We ran LDA on wurtzite Al0.67Sc0.33N with Ga on 33.3% of the cation sites (stress-free, one quasi-random Sc16Al16Ga16N48 cell) (remark: the same calculation in r2SCAN+rVV10 missed its lab check) and found that its εxx^∞ (x ⊥ c) is 5.74 and its high-frequency relative permittivity ε∞ along c is 5.98.
We ran r2SCAN on wurtzite GaN co-doped with Zn (4.17% of cation sites) and Zr (4.17% of cation sites) (σ = 0, single SQS configuration, Ga₄₄Zn₂Zr₂N₄₈) (remark: the same calculation in r2SCAN+rVV10 missed its lab check) and found that its εxx^∞ (x ⊥ c) is 5.53 and its high-frequency relative permittivity ε∞ along c is 5.72.
When In-doped wurtzite AlN with In on 16.7% of cation sites ((0001) film, -2% biaxial strain, one Al₄₀In₈N₄₈ SQS) is calculated with r2SCAN+rVV10 (remark: this method missed its lab check), the εxx^∞ (x ⊥ c) is 4.52 and the high-frequency relative permittivity ε∞ along c is 4.79.
We ran r2SCAN+rVV10 on B-doped wurtzite GaN with B on 8.33% of cation sites ((0001) film, +1% biaxial strain, one Ga₄₄B₄N₄₈ SQS) (remark: this method missed its lab check) and found that its εxx^∞ (x ⊥ c) is 5.46 and its high-frequency relative permittivity ε∞ along c is 5.54.
We ran PBEsol on AlN (wurtzite), Sc content 33.3% of all cation sites, Sc in alternate (0001) layers only (no applied stress or strain, modeled with an Al₃₂Sc₁₆N₄₈ cell) (remark: the same calculation in r2SCAN+rVV10 missed its lab check) and found that its εxx^∞ (x ⊥ c) is 5.48 and its high-frequency relative permittivity ε∞ along c is 5.60.
We ran HSE06 on wurtzite AlN co-doped with Zn (25% of cation sites) and Zr (25% of cation sites) (σ = 0, single SQS configuration, Al₂₄Zn₁₂Zr₁₂N₄₈) (remark: the same calculation in r2SCAN+rVV10 missed its lab check) and found that its εxx^∞ (x ⊥ c) is 5.34 and its high-frequency relative permittivity ε∞ along c is 5.52.
We ran r2SCAN+rVV10 on Gd-doped wurtzite AlN with Gd on 33.3% of cation sites ((0001) film, 0% biaxial strain, one Al₃₂Gd₁₆N₄₈ SQS) (remark: this method missed its lab check) and found that its εxx^∞ (x ⊥ c) is 5.44 and its high-frequency relative permittivity ε∞ along c is 5.48.
When wurtzite Al0.83Sc0.17N with Ga on 16.7% of the cation sites (stress-free, one quasi-random Al32Sc8Ga8N48 cell) is calculated with LDA (remark: the same calculation in r2SCAN+rVV10 missed its lab check), the εxx^∞ (x ⊥ c) is 5.11 and the high-frequency relative permittivity ε∞ along c is 5.34.
When Ga-doped wurtzite AlN with Ga on 83.3% of cation sites (σ = 0, single SQS configuration, Ga₄₀Al₈N₄₈) is calculated with HSE06 (remark: the same calculation in r2SCAN+rVV10 missed its lab check), the εxx^∞ (x ⊥ c) is 4.91 and the high-frequency relative permittivity ε∞ along c is 5.05.
We ran PBEsol on wurtzite AlN co-doped with Ga (8.33% of cation sites) and La (8.33% of cation sites) (σ = 0, single SQS configuration, Al₄₀Ga₄La₄N₄₈) (remark: the same calculation in r2SCAN+rVV10 missed its lab check) and found that its εxx^∞ (x ⊥ c) is 5.26 and its high-frequency relative permittivity ε∞ along c is 5.38.
We ran r2SCAN on wurtzite Al0.67Sc0.33N with Ge on 6.25% of the cation sites and compensating vacancies on 2.08% of the cation sites (stress-free, one quasi-random Al28Sc16Ge3N48 cell) (remark: the same calculation in r2SCAN+rVV10 missed its lab check) and found that its εxx^∞ (x ⊥ c) is 5.04 and its high-frequency relative permittivity ε∞ along c is 5.25.
When Sc-doped wurtzite GaN with Sc on 33.3% of cation sites ((0001) film, +2% biaxial strain, one Ga₃₂Sc₁₆N₄₈ SQS) is calculated with r2SCAN+rVV10 (remark: this method missed its lab check), the εxx^∞ (x ⊥ c) is 5.86 and the high-frequency relative permittivity ε∞ along c is 6.01.
When Gd-doped wurtzite GaN with Gd on 16.7% of cation sites ((0001) film, +1% biaxial strain, one Ga₄₀Gd₈N₄₈ SQS) is calculated with PBEsol (remark: the same calculation in r2SCAN+rVV10 missed its lab check), the εxx^∞ (x ⊥ c) is 6.48 and the high-frequency relative permittivity ε∞ along c is 6.56.
When w-GaN with 12.5% Ti and 4.17% compensating vacancies on the cation sublattice (σ = 0, single SQS configuration, Ga₄₀Ti₆N₄₈) is calculated with LDA (remark: the same calculation in r2SCAN+rVV10 missed its lab check), the εxx^∞ (x ⊥ c) is 6.02 and the high-frequency relative permittivity ε∞ along c is 6.19.
We ran LDA on wurtzite GaN co-doped with Mg (4.17% of cation sites) and Sn (4.17% of cation sites) (σ = 0, single SQS configuration, Ga₄₄Mg₂Sn₂N₄₈) (remark: the same calculation in r2SCAN+rVV10 missed its lab check) and found that its εxx^∞ (x ⊥ c) is 5.74 and its high-frequency relative permittivity ε∞ along c is 5.92.
We ran LDA on w-AlN:In with In at 25% of cation sites, filling adjacent (0001) cation layers successively (no applied stress or strain, modeled with an Al₃₆In₁₂N₄₈ cell) (remark: the same calculation in r2SCAN+rVV10 missed its lab check) and found that its εxx^∞ (x ⊥ c) is 5.15 and its high-frequency relative permittivity ε∞ along c is 5.47.